Ba2NiWO6 (Fm-3m)
functional: r2SCANh
remark: in its own antiferromagnetic order
net magnetic moment: 0.00 μB/atom